At the r2SCAN meta-GGA level, Ag-for-Ru substitution at the Σ5 (310)[001] symmetric tilt grain boundary in RuAl of CsCl type (one solute atom per 0.84 nm²) (remark: not checked against measurements) shows a free-surface minus interface segregation energy per solute atom (Rice-Wang, negative = embrittling), with the most stable site on either fracture surface of -1.11 eV, a change in the Griffith work of interfacial separation due to the solute (most stable site on either fracture surface) of -0.21 J m⁻² and a free-surface segregation energy ΔE_seg^FS in RuAl, relative to the solute on a substitutional bulk site, for the most stable site on either fracture surface (negative = segregation favored) of -1.12 eV.

At the GGA-PBEsol level, N-substituted o-ZrO₂ (Pca2₁, polar) with N on 3.12% of anion sites and compensating vacancies on 1.56% of O sites ((001) film at 0% biaxial strain, Zr32O61N2 cell, single domain, axis 1 the long one and 3 along the polarization as counted from fluorite) (remark: not checked against measurements) shows an elastic tensor component C44 of 77 GPa, an elastic tensor component C55 of 80 GPa and an elastic tensor component C66 of 111 GPa.

At the HSE06 hybrid DFT level, a complex of a silicon monovacancy and substitutional fluorine on the oxygen site (VSi–FO) in sinoite (disilicon dinitride oxide) (charge -2, spin 1/2, about C1 symmetry, nucleus: F with 1 Si at 1.58 Å, part of the defect, 3.0 Å from the atom with the most spin) (remark: in a test radical the isotropic part was over 25% off the all-electron value) shows a smallest-magnitude principal value of the ¹⁹F hyperfine tensor of 0.15 MHz, a ¹⁹F principal hyperfine coupling constant (intermediate in magnitude) of -10.1 MHz, a ¹⁹F principal hyperfine coupling constant (largest in magnitude) of -11.4 MHz and a core-electron contribution A1c to the ¹⁹F Fermi contact term of -1.26 MHz.

At the harmonic free energies on optB88-vdW//rev-vdW-DF2 level, a layer of surface-bound F atoms on (021)-oriented ZrSi₂ with silicon termination (unit cell with c < a < b) (0.92 nm² cell) (remark: not checked against measurements; rough, and ignores reactions; a lower bound, as no denser layer was counted) shows an equilibrium adsorbate coverage at 200 °C, p(F₂) = 10 Pa of 18.6 per nm², an equilibrium adsorbate coverage at 300 °C, p(F₂) = 10 Pa of 18.6 per nm² and an equilibrium adsorbate coverage at 400 °C, p(F₂) = 10 Pa of 18.6 per nm².

At the r²SCAN+rVV10 level, the reaction HfI2* + F* + SiI4(g) → HfI3* + SiFI3(g) at a top Hf atom (originally bonded to 5 F and 1 O) on amorphous HfO₂ with 6.7 F/nm² (1.19 nm² cell) (remark: not checked against measurements; a state may be metastable; one patch of a glass that a learned potential made; the surface is metastable, as it has a lower form) shows an energy of reaction for ligand uptake of -0.07 eV.

According to r2SCAN meta-GGA, interstitial Fe in β-Si3N4 (P63/m) (net spin 3 μB at charge -1 and 2 μB at charge -2, in a metastable form at charge -2) has a total mass-weighted distortion ΔQ (-1/-2) of 2.97 amu^½ Å and a peak atomic displacement for the -1/-2 charge-state pair of 0.30 Å.

At the r²SCAN with semicore states level, an O atom (bonded to 3 Ga at 1.86 to 1.97 Å) in amorphous Ga₂O₃ (defect-free, quenched sample 3) (remark: such values missed their lab check; a learned potential made the glass) shows a nuclear quadrupole coupling constant C_Q of ¹⁷O of 5.95 MHz.

According to transition-state theory on optB88-vdW//r²SCAN+rVV10, the reaction C6H13S* + H2 → HexSH + H* at a full inhibitor layer of hexanethiol (bound by HexSH → C6H13S* + ½ H2; 6.1 per nm²) on clean Cu(111) surface (1.48 nm² cell, gas at 10 Pa) (remark: r2SCAN+rVV10 missed its lab check on layers' densities and losses; a higher saddle may lie on the way) has a log10(net TOF / s⁻¹) at 150 °C, without competing reactions of -14.5, a log10(net TOF / s⁻¹) at 250 °C, without competing reactions of -10.0, a log10(net TOF / s⁻¹) at 350 °C, without competing reactions of -7.2 and a log10(net TOF / s⁻¹) at 450 °C, without competing reactions of -5.5.